Task: estimate the PBEsol on HSE06 geometries result for Co on Si's site in diamond cubic Si (Fd-3m) (charge -1, spin 1, about Cs symmetry, nucleus: Si with 1 Co at 2.31 Å and 3 Si at 2.34 to 2.35 Å, 2.31 Å from the atom with the most spin) (remark: the isotropic part lacks core polarization).
Answer: isotropic hyperfine constant a(²⁹Si) -16.9 MHz and ²⁹Si anisotropic HFCC A_aniso (A∥ = A_iso + 2A_aniso) -6.44 MHz

Task: estimate the r2SCAN on HSE06 geometries result for the (H_i–V_C) defect complex in 4H-CSi (4H polytype, charge 0, spin 1/2, on the quasi-cubic site of C, about Cs symmetry, nucleus: Si with 4 C at 1.88 to 1.90 Å, 3.14 Å from the atom with the most spin) (remark: the isotropic part lacks core polarization).
Answer: isotropic hyperfine constant a(²⁹Si) -15.7 MHz and ²⁹Si anisotropic HFCC A_aniso (A∥ = A_iso + 2A_aniso) -1.00 MHz